Simulation summary

[r2SCAN meta-GGA] Au3Si4P4H (Cmc21): shear modulus G = 33 GPa, elastic modulus (E) = 84 GPa
[r2SCAN meta-GGA] Mg4RhPd (F-43m): r2SCAN resistivity of a square wire of width 8 nm at 300 K, including any spin-orbit correction = 37.3 μΩ·cm, τ_Drude(300 K) = 30.2 fs, ρph(77 K) from Ziman's formula (r2SCAN, with any SOC correction) = 2.43 μΩ·cm, ħω_p (r²SCAN) = 3.20 eV, (1/ρ)(dρ/dT) of the phonon-limited resistivity at 300 K in r2SCAN with any SOC correction = 0.368 % per K, ρ_max/ρ_min over directions (r2SCAN, SOC-corrected where applicable) = 1.00